Calculated properties

DD-r²SCAN gives a vacancy of In next to interstitial H in InGaZnO4 (space group P2/m) (with its cations ordered, on the In site with 6 O neighbours at a mean 2.19 Å, net spin 2 μB at charge +2 and 1 μB at charge +1) (remark: the same atoms are lower as another defect; one vibration describes it poorly; other motions may carry the capture; from an extrapolated curve; such barriers missed their lab check, and real ones can be far lower) a Marcus barrier for electron capture in charge state +2 of 0.10 eV.
HSE06 hybrid DFT predicts that Se on the Zn site (SeZn) in zinc selenide (net spin moment: 1 μB for charge +1, 0 μB for charge 0) (remark: such barriers missed their lab check, and real ones can be far lower) has a Marcus barrier for electron capture in charge state +1 of 1.07 eV, a hole capture barrier Eb (classical, CCD, initial charge state q = 0) of 0.08 eV and a Marcus-theory energy barrier to hole capture, initial charge 0 of 0.00 eV.
r2SCAN meta-GGA gives Be substituting for Al (BeAl) in α-alumina (net spin moment: 3 μB for charge +2, 2 μB for charge +1) (remark: the spin is unsure; one charge would lose its carrier to a band; from an extrapolated curve; such barriers missed their lab check, and real ones can be far lower) a Marcus-theory energy barrier to hole capture, initial charge +1 of 0.28 eV.
HISS predicts that Mn on B's site in cubic BAs (space group F-43m) (net spin 4 μB at charge 0 and 5 μB at charge -1) (remark: such barriers missed their lab check, and real ones can be far lower) has a Marcus-theory energy barrier to hole capture, initial charge -1 of 0.39 eV.
DD-r²SCAN gives Cu substituting for Ga (CuGa) in gallium arsenide (net spin moment: 2 μB for charge 0, 1 μB for charge -1) (remark: such barriers missed their lab check, and real ones can be far lower) a Marcus-theory energy barrier to hole capture, initial charge -1 of 0.16 eV.
HSE06 hybrid DFT gives C substituting for O (CO) in m-zirconia (O site in a shell of 3 Zr, mean radius 2.09 Å, charge states +3 and +2 with net moments of 1 μB and 2 μB respectively) (remark: it has rearranged away from the named sites; one charge is never the lowest (negative U); the spin is unsure; other motions may carry the capture; the carrier changes its orbital on the way; one vibration describes it poorly; the host also self-traps holes; from an extrapolated curve; such barriers missed their lab check, and real ones can be far lower) a Marcus-theory energy barrier to hole capture, initial charge +2 of 0.01 eV.
HISS gives an In-vacancy complex (InGe–VGe) in germanium (net spin moment: 0 μB for charge -1, 1 μB for charge -2) (remark: it has rearranged away from the named sites; the spin is unsure; such barriers missed their lab check, and real ones can be far lower) a Marcus-theory energy barrier to hole capture, initial charge -2 of 2.28 eV.
HSE06 hybrid DFT gives a C–vacancy defect pair (CSi–VN) in beta-silicon nitride (N site in a shell of 3 Si, mean radius 1.73 Å, charge states +3 and +2 with net moments of 0 μB and 1 μB respectively) (remark: one charge is never the lowest (negative U); the carrier changes its orbital on the way; such barriers missed their lab check, and real ones can be far lower) a Marcus barrier for electron capture in charge state +3 of 0.86 eV, a hole capture barrier Eb (classical, CCD, initial charge state q = +2) of 0.09 eV and a Marcus-theory energy barrier to hole capture, initial charge +2 of 0.06 eV.
DD-r²SCAN gives interstitial O in wurtzite AlN (space group P63mc) (net spin 1 μB at charge -1 and 0 μB at charge -2, in a metastable form at charge -1) (remark: one charge is never the lowest (negative U); other motions may carry the capture; such barriers missed their lab check, and real ones can be far lower) a Marcus-theory energy barrier to hole capture, initial charge -2 of 0.40 eV.
HSE06 hybrid DFT gives Al substituting for Si (AlSi) in 4H-silicon carbide (space group P63mc, no. 186) (hexagonal Si site, spin moment 1 μB in charge state 0 and 0 μB in charge state -1) (remark: from an extrapolated curve; such barriers missed their lab check, and real ones can be far lower) a Marcus-theory energy barrier to hole capture, initial charge -1 of 0.00 eV.
HISS predicts that interstitial F next to interstitial H in bixbyite In2O3 (space group Ia-3) (net spin 1 μB at charge +1 and 0 μB at charge 0) (remark: from an extrapolated curve; such barriers missed their lab check, and real ones can be far lower) has a Marcus barrier for electron capture in charge state +1 of 0.66 eV.
DD-r²SCAN gives a Pt–Te defect pair (PtSi–TeSi) in silicon (net spin moment: 1 μB for charge +1, 0 μB for charge 0) (remark: the spin is unsure; such barriers missed their lab check, and real ones can be far lower) a Marcus barrier for electron capture in charge state +1 of 0.20 eV and a Marcus-theory energy barrier to hole capture, initial charge 0 of 0.32 eV.
HISS predicts that a Zr–vacancy defect pair (ZrGa–VO) in β-gallium oxide (space group C2/m, no. 12) (Ga site with 6 O neighbours at a mean 2.00 Å and O site with 3 Ga neighbours at a mean 1.87 Å, magnetic moment 0 μ_B at q = +1 and 1 μ_B at q = 0) (remark: the pair isn't bound at some charges; the host also self-traps holes; from an extrapolated curve; such barriers missed their lab check, and real ones can be far lower) has a Marcus-theory energy barrier to hole capture, initial charge 0 of 2.12 eV.
HISS gives Pt substituting for Ti (PtTi) in rutile titanium dioxide (net spin moment: 0 μB for charge 0, 1 μB for charge -1) (remark: depends on the cell's size; the host also self-traps holes; from an extrapolated curve; such barriers missed their lab check, and real ones can be far lower) a Marcus-theory energy barrier to hole capture, initial charge -1 of 1.69 eV.
DD-r²SCAN predicts that Pd substituting for Ti (PdTi) in antiferrodistortive strontium titanate (net spin moment: 0 μB for charge 0, 1 μB for charge -1) (remark: depends on the cell's size; may include a distortion of the host itself; such barriers missed their lab check, and real ones can be far lower) has a Marcus barrier for electron capture in charge state 0 of 0.00 eV, a hole capture barrier Eb (classical, CCD, initial charge state q = -1) of 0.37 eV and a Marcus-theory energy barrier to hole capture, initial charge -1 of 0.29 eV.
r2SCAN meta-GGA predicts that B at an interstitial site (B_i) in alpha-quartz silica (space group P3221, no. 154) (N↑ − N↓ equivalent to 1 μB at q = 0 and 0 μB at q = -1, higher-lying local minimum at q = 0) (remark: one charge is never the lowest (negative U); other motions may carry the capture; one vibration describes it poorly; such barriers missed their lab check, and real ones can be far lower) has a Marcus barrier for electron capture in charge state 0 of 0.28 eV.
HISS gives a Ba–H defect pair (Ba_Hf–H_i) in baddeleyite-type hafnium oxide (net spin moment: 1 μB for charge -2, 0 μB for charge -3) (remark: one charge is never the lowest (negative U); one vibration describes it poorly; the host also self-traps holes; such barriers missed their lab check, and real ones can be far lower) a Marcus-theory energy barrier to hole capture, initial charge -3 of 0.15 eV.